Calculations on the reaction CHNH* → HCN* + H* on Ru(10-15) with rev-vdW-DF2 (remark: this method missed its lab check) yield a forward barrier Ea,fwd, referenced to the adsorbed reactant of 1.03 eV.